Simulation summary

According to DFT-r2SCAN, a substitutional Re impurity at the Zn site in zinc blende ZnS (remark: this charge state isn't settled) has a nearest-neighbor Re-S distance (charge state -1) of 2.33 angstrom and a Re dopant offset from the lattice site at q = -1 of 0.08 angstrom.